Calculated properties

compound	space group	case	functional	mean distance to the closest neighbouring atom [Å]	shortest Te–neighbor distance in the first coordination shell [Å]	maximum first-shell bond length around tellurium [Å]
Hg2STe	P3m1	+2% uniaxial strain along [0001], other dimensions held	DFT-PBEsol	2.637	2.788	2.840